HSE06 on r2SCAN geometries run on amorphous InGaZnO4 (cooled at 3 K/ps), O atom (bonded to 1 In and 3 Zn; 3.65 Å from the defect) at an O vacancy (charge +2; the missing O was bonded to 1 In, 2 Ga and 1 Zn; nearest metals In at 2.2 Å, Zn at 2.4 Å, Ga at 2.5 Å, Ga at 2.8 Å and In at 3.1 Å) (remark: such values missed their lab check; a learned potential made the glass) finished: quadrupole coupling C_Q of ¹⁷O = 1.60 MHz